compound, case, theory, remark, ΔE relative to the polar Pca2_1 phase [meV per formula unit]
antipolar o-HfO2 (Pbca) with 3.12% of cation sites occupied by In and 3.12% by Nb, "zero stress, one Hf30InNbO64 special quasirandom structure (SQS)", PBEsol, not checked against measurements, -16.7
tetragonal polymorph of HfO2 (P42/nmc) with tin replacing 12.5% of the host cations, "zero stress, one Hf28Sn4O64 special quasirandom structure (SQS)", PBEsol, "the same calculation in r2SCAN+rVV10 missed its lab check; the tetragonal cell is distorted, and is tetragonal only on average", 55.9
"Y-substituted Pbca Hf0.5Zr0.5O2 (antipolar orthorhombic), Y/(all cations) = 18.8%, compensating O vacancy site fraction = 4.69%", "zero stress, one Hf13Zr13Y6O61 special quasirandom structure (SQS)", HSE06 on r²SCAN+rVV10 geometries, not checked against measurements; the polar phase is strongly distorted; a more distorted form of the stress-free polar phase is lower; the antipolar phase is strongly distorted; a more distorted form of the stress-free antipolar phase is lower, -21.8
non-polar Pbcn phase of HfO2 with 12.5% of the cations replaced by In and 12.5% by Ta, "zero stress, one Hf24In4Ta4O64 special quasirandom structure (SQS)", HSE06 on r²SCAN+rVV10 geometries, not checked against measurements, -48.5
"charge-compensated Cd-doped HfO2, space group Pbcn (No. 60), 3.12% cation-site doping, 1.56% of O sites vacant", "zero stress, one Hf31CdO63 special quasirandom structure (SQS)", HSE06 on r²SCAN+rVV10 geometries, not checked against measurements, 17.1
"charge-compensated Sc-doped HfO2, space group Pbcn (No. 60), 12.5% cation-site doping, 3.12% of O sites vacant", "zero stress, one Hf28Sc4O62 special quasirandom structure (SQS)", r²SCAN+rVV10, not checked against measurements, 86.3
antipolar orthorhombic (Pbca) HfO2 with Yb on 18.8% of the cation sites and compensating vacancies on 4.69% of the O sites, "stress-free, one quasi-random Hf26Yb6O61 cell", HSE06 on r²SCAN+rVV10 geometries, not checked against measurements; the polar phase is strongly distorted; a more distorted form of the stress-free polar phase is lower; the antipolar phase is strongly distorted, -27.3
P21/c-phase HfO2 with 6.25% of the cation sites taken by La and 3.12% of the anion sites taken by F, "zero stress, one Hf30La2O62F2 special quasirandom structure (SQS)", r²SCAN+rVV10, not checked against measurements, -23.8
"tetragonal (P42/nmc) ZrO2 doped with Sn on 6.25% of the cation sites, plus uncompensated vacancies on 3.12% of the O sites", "zero stress, one Zr30Sn2O62 special quasirandom structure (SQS)", PBEsol, the same calculation in r2SCAN+rVV10 missed its lab check, 6.0
"V/N co-doped HfO2 (antipolar o-phase, Pbca, 3.12% V on cation sites, 1.56% N on anion sites)", "zero stress, one Hf31VO63N special quasirandom structure (SQS)", r²SCAN+rVV10, not checked against measurements, -16.5
antipolar orthorhombic (Pbca) HfO2 with Zr on 50% of the cation sites, "stress-free, one quasi-random Hf16Zr16O64 cell", r²SCAN+rVV10, not checked against measurements, -16.8
P42/nmc Hf0.25Zr0.75O2 containing 4.69% uncompensated V_O per O site, "zero stress, one Zr24Hf8O61 special quasirandom structure (SQS)", PBEsol, the same calculation in r2SCAN+rVV10 missed its lab check, 29.2